First-principles data

## Cl-terminated Si(100)-(2×1) (one Cl per dimer atom), etch step (*Si)2(*SiCl)SiCl + MeOH(g) → (*Si)2(*SiCl)Si(OCH3) + HCl(g) (MeOH replacing Cl), periodic slab with a lateral area of 1.18 nm²
r2SCAN+rVV10 results
remark: its k-points omit Γ, so the gap may be too wide
energy of the highest occupied state of the initial slab, referenced to vacuum: -6.21 eV
lowest unoccupied orbital energy of the initial slab on the absolute vacuum scale: -4.71 eV
E_HOMO − E_vac of the slab (after the step, any gaseous product desorbed): -5.91 eV

## *CCOH → *CCO + *H over Ru(10-15)
RPBE//rev-vdW-DF2 results
activation energy from the adsorbed reactant: 1.27 eV

## aqueous conversion of [Zn(C3H2O4)2(H2O)]²⁻ (trigonal bipyramidal, singlet, ligand bound by 4 carboxyl O) to [Zn(C3H2O4)2]²⁻ (tetrahedral, singlet, ligand bound by 4 carboxyl O), balanced by liquid water; ligand, in any protonation state: malonate
ωB97M-V/SMD//B3LYP-D4 with no outer waters results
remark: not checked against measurements
ΔG⦵ at 25 °C: -1.1 kJ mol⁻¹

## gadolinium- and cerium-doped Pca2_1 ZrO2 with the two dopants on 6.25% and 3.12% of the cation sites respectively and 1.56% of the O sites vacant for charge compensation, unstressed, disorder represented by a single Zr29Gd2CeO63 quasirandom cell
r2SCAN+rVV10 results
crystal volume per cation-sublattice site: 34.55 Å3
mean polar displacement of the anions from their fluorite sites: 0.257 Å

## reduced-density amorphous InGaZnO4 (ρ = 5.53 g cm⁻³), O atom (neighbours Zn at 1.98 Å (which has 4 O), Zn at 1.99 Å (4 O), In at 2.08 Å (5 O), In at 2.38 Å (4 O); 3.69 Å from the defect) at an O vacancy holding one H (charge -1; as H on metal; the missing O was bonded to 3 In and 1 Zn; nearest metals In at 1.7 Å, Zn at 2.0 Å, In at 2.5 Å, In at 2.7 Å and In at 2.8 Å)
HSE06 on r2SCAN geometries results
remark: such values missed their lab check; a learned potential made the glass; it may ionize in a larger cell; metals trap two of the electrons, and in HSE06 such forms are almost never as stable as charge +1
electric quadrupole coupling constant C_Q of the O-17 nucleus: 3.00 MHz
η (EFG): 0.24

## 2H-AlN, Pt substitutional on Al (Pt_Al)
DD-RSH-CAM results
emission bandwidth at 300 K for hole capture by a center of charge -1: 0.54 eV

## InAs (space group F-43m) doped with Si to 1.1×10²¹ cm⁻³ (6.25% substitution of In), periodically arranged neutral impurities, cell dimensions from r2SCAN+rVV10 for the undoped crystal, no spin-orbit interaction
LAK on r2SCAN geometries results
remark: the same calculation in HSE06 missed its lab check; the sampled k-points may miss some valleys
increase in the optical gap ΔEg,opt (undoped host, equal electron density in jellium): 1.411 eV
optical effective mass for the same electron doping modelled by a uniform neutralising background instead of dopants: 0.270 m0
unscreened Drude plasma energy with the dopants replaced by jellium at the same free-electron density: 2.38 eV

## GaSe monolayer, free-standing, with one top-side Se point vacancy and one Zn atom, adsorbed state for incidence from below
r2SCAN+rVV10 results
remark: this method missed its lab check
out-of-plane position relative to the sheet centre plane: -5.35 Å